Computed values

| Crystal | Symmetry | Case | Functional | Remark | Result |
|---|---|---|---|---|---|
| SrLaCo | Cmcm | - | vdW-DF2 | doubtful: it relaxed to a cell whose proportions differ from the given one's by over 8% | density of electronic states g(E) within roughly 0.2 eV on either side of the Fermi level 1.204 states/eV per atom |
| orthorhombic AgBiF2S | Cmcm, #63 | - | r2SCAN | doubtful | b-axis lattice constant 14.14 Å |
| Ta3W2Mo3 | Immm | - | r²SCAN+SOC | doubtful: it includes the strain energy of another functional's geometry | formation energy per atom -0.18 eV atom⁻¹ |
| orthorhombic AgO8ScTe2 | Cmmm, #65 | - | HSE03 | - | calculated energy gap 0.61 eV |
| orthorhombic CaLa3Te4 | Cmmm, #65 | neutral vacant Te site (next to 2 Ca and 4 La), 32-atom cell, chemical potentials of the pure elements | SevenNet-0 (machine-learned potential) | - | energy of formation 3.99 eV |
| rhombohedral Al2CaPt | R3m, #160 | - | PET-MAD-S 1.6 (machine-learned potential) | - | volume 21.5 Å³ per atom |
| tetragonal Ge3N4 (germanium(IV) nitride) | I4_1/amd, #141 | Cu-for-Ge substitution (4-fold site), substitution level 1/12 | HSE06 | - | calculated largest gap near EF 2.653 eV; calculated highest occupied to lowest unoccupied eigenvalue gap 0.000 eV |
| tetragonal HfPt2 | I4/mmm, #139 | - | PET-OMAD-S (machine-learned potential) | - | frequency of the lowest Γ-point optical mode (negative values denote imaginary frequencies) 94.75 cm-1 |